rev-vdW-DF2 predicts that the transition state for H diffusion into Si-terminated CoSi2(111) (2.0 H atoms/nm², between its most stable site up to 2.58 Å deep and that 2.58 to 5.16 Å deep) has a height of H above the clean surface's top atoms of -3.81 Å, a distance from H to the nearest Si of 1.65 Å, a distance from H to the nearest Co of 1.77 Å and a Bader charge of H of -0.55 e.
rev-vdW-DF2 gives the transition state for diffusion of H into the Ru(0001) surface (the most weakly bound atom of an adsorbed layer of 10.5 H atoms/nm² (6 per cell), with the others left on the surface, between its most stable site up to 2.15 Å deep and that 2.15 to 4.3 Å deep) a height of H above the clean surface's top atoms of -2.02 Å, a distance from H to the nearest Ru of 1.67 Å, a distance from H to the nearest other H of the layer of 3.50 Å and a Bader charge of H of -0.18 e.
rev-vdW-DF2 gives the transition state for diffusion of H into the Si-terminated PtSi(011) surface (axes b < a < c, 1.3 H atoms/nm², between its most stable site up to 2.37 Å deep and that 2.37 to 4.73 Å deep) a height of H above the clean surface's top atoms of -4.42 Å, a distance from H to the nearest Pt of 1.75 Å, a distance from H to the nearest Si of 1.76 Å and a Bader charge of H of -0.25 e.
rev-vdW-DF2 gives atomic H on the Ni-terminated δ-Ni2Si(100) surface (axes b < a < c, 1.9 H atoms/nm², most stable site) a height of H above the clean surface's top atoms of 0.83 Å, a distance from H to the nearest Ni of 1.65 Å and a Bader charge of H of -0.21 e.